First-principles data

- Sc2GeI2 (#166): AMSET (r2SCAN's bands fitted to HSE06's, with spin-orbit coupling) AMSET-predicted Seebeck coefficient α at nh = 10¹⁹ cm⁻³ and T = 300 K 236 uV/K, hole POP scattering rate at room temperature (undoped crystal) 29.3 per ps, relative contribution of polar optical phonons to hole scattering in the pure crystal at room temperature 82 %
- antifluorite Li2S (Fm-3m): AMSET (r2SCAN's bands fitted to HSE06's, with spin-orbit coupling) AMSET-predicted Seebeck coefficient α at nh = 10¹⁹ cm⁻³ and T = 300 K 391 uV/K, AMSET-predicted p-type electrical conductivity at a carrier density of 10¹⁹ cm⁻³ and T = 300 K 18 S/cm, second-best-axis μp at room temperature computed with AMSET 15 cm² V⁻¹ s⁻¹, hole POP scattering rate at room temperature (undoped crystal) 81.6 per ps, relative contribution of polar optical phonons to hole scattering in the pure crystal at room temperature 84 %
- InTiTaO6 (Pc), temperature: 300, bands: hse06, carriers: holes, doping: 19: AMSET (r2SCAN's bands fitted to HSE06's, with spin-orbit coupling) AMSET-predicted Seebeck coefficient α at nh = 10¹⁹ cm⁻³ and T = 300 K 331 uV/K, p-type PF_max (AMSET, 300 K) 5.6 μW/(cm K²), peak p-type ZT at room temperature with an assumed lattice thermal conductivity 0.14
- wurtz-kesterite Ag2ZnSiS4, temperature: 300, bands: hse06, carriers: holes, doping: 19: AMSET (r2SCAN's bands fitted to HSE06's, with spin-orbit coupling) AMSET-predicted Seebeck coefficient α at nh = 10¹⁹ cm⁻³ and T = 300 K 290 uV/K, p-type PF_max (AMSET, 300 K) 5.1 μW/(cm K²), peak p-type ZT at room temperature with an assumed lattice thermal conductivity 0.14
- BaPtPH (#198), temperature: 300, carriers: holes, doping: 19: AMSET in r2SCAN with spin-orbit coupling AMSET-predicted Seebeck coefficient α at nh = 10¹⁹ cm⁻³ and T = 300 K 466 uV/K
- YAgTe2 (#164), temperature: 300, carriers: holes, doping: 19: AMSET in r2SCAN with spin-orbit coupling AMSET-predicted Seebeck coefficient α at nh = 10¹⁹ cm⁻³ and T = 300 K 147 uV/K
- KSbTe2 (#166), temperature: 300, carriers: holes, doping: 19: AMSET in r2SCAN with spin-orbit coupling AMSET-predicted Seebeck coefficient α at nh = 10¹⁹ cm⁻³ and T = 300 K 534 uV/K
- KTaN2 (#122), temperature: 300, bands: hse06, carriers: holes, doping: 19: AMSET (r2SCAN's bands fitted to HSE06's, with spin-orbit coupling) AMSET-predicted Seebeck coefficient α at nh = 10¹⁹ cm⁻³ and T = 300 K 313 uV/K, p-type PF_max (AMSET, 300 K) 9.1 μW/(cm K²), peak p-type ZT at room temperature with an assumed lattice thermal conductivity 0.22
- Cs2LiBiBr6 (#225), temperature: 300, bands: hse06, carriers: holes, doping: 19: AMSET (r2SCAN's bands fitted to HSE06's, with spin-orbit coupling) AMSET-predicted Seebeck coefficient α at nh = 10¹⁹ cm⁻³ and T = 300 K 459 uV/K, p-type PF_max (AMSET, 300 K) 20.8 μW/(cm K²), peak p-type ZT at room temperature with an assumed lattice thermal conductivity 0.44
- NbHS2 (#160): AMSET (r2SCAN's bands fitted to HSE06's, with spin-orbit coupling) AMSET-predicted Seebeck coefficient α at nh = 10¹⁹ cm⁻³ and T = 300 K 417 uV/K, hole POP scattering rate at room temperature (undoped crystal) 6.0 per ps
- MgBeGeSe4 (#82), temperature: 300, carriers: holes, doping: 19: AMSET in r2SCAN with spin-orbit coupling AMSET-predicted Seebeck coefficient α at nh = 10¹⁹ cm⁻³ and T = 300 K 292 uV/K
- Sr3BiN (#221): AMSET without the carriers' screening of phonons (r2SCAN's bands fitted to HSE06's, with spin-orbit coupling) AMSET-predicted Seebeck coefficient α at nh = 10¹⁹ cm⁻³ and T = 300 K 130 uV/K, AMSET-predicted p-type electrical conductivity at a carrier density of 10¹⁹ cm⁻³ and T = 300 K 223 S/cm, hole POP scattering rate at room temperature (undoped crystal) 45.7 per ps, relative contribution of polar optical phonons to hole scattering in the pure crystal at room temperature 99 %